* InAl3As2Sb2 [R3m]: LDA (remark: without LO-TO splitting) maximum zone-center phonon frequency (no LO-TO splitting) 368 cm-1
* tetragonal PdCuZn₂ [P4/mmm]: r2SCAN (remark: without LO-TO splitting) maximum zone-center phonon frequency (no LO-TO splitting) 220 cm-1